Simulation summary

Ag3InSn2 (P6/mmm) by MACE-MPA-0 (machine-learned potential) → compression modulus 47 GPa
Ba2OS3Ti (Immm), on the lattice of Ba2HfOS3 by r²SCAN → ⟨dNN⟩ 2.553 Å, mean distance d_avg of the 2 nearest atoms from the Ti site 2.064 Å
B4UW (Cmmm) by GGA-PBEsol → cell volume per atom 10 Å3/atom
As4S3Te3 (Cm) by r²SCAN+D3(BJ) (remark: doubtful) → electron effective mass m* 0.27 mₑ